{"formula": "tetragonal Sc5Co4Sn", "sg": "P4/mmm", "xc": "DFT-PBEsol", "remark": "without LO-TO splitting", "highest zone-center phonon [cm⁻¹]": 312}
{"formula": "ZnBi2F8", "sg": "C2/m", "case": "(010) surface, 7.3 Å film", "xc": "PET-MAD-S 1.6 (machine-learned potential)", "surface energy [J/m²]": 0.47}